| Formula | Symmetry | Functional | Remark | Result | experimental value |
|---|---|---|---|---|---|
| Sc3CrS6 | R-3 | r2SCAN | - | band gap pressure coefficient -8.4 meV/GPa; calculated band gap volume deformation potential 0.59 eV; calculated slope of the minimum direct gap vs. ln(V/V_0) 0.07 eV; log-log slope of magnetic moment versus volume 0.29; bulk modulus B 70.2 GPa | - |
| PrB6 (praseodymium hexaboride) | Pm-3m, no. 221 | r2SCAN | metallic, and in good metals electrons carry most of the heat | Pugh's ratio B/G 1.46; longitudinal speed of sound 8.50 km/s; v_t 5.08 km/s; Debye velocity 5.63 km/s; Debye characteristic temperature 774 K; amorphous limit of the lattice thermal conductivity 2.2 W/(m·K) | Debye temperature = 780 K (diffraction, x-ray) |